Calculated properties

ScSn₂BiO₆ in No. 38 was studied in DFT-PBEsol, where its density of states within about 0.2 eV of the Fermi level equals 0.418 states/eV per atom.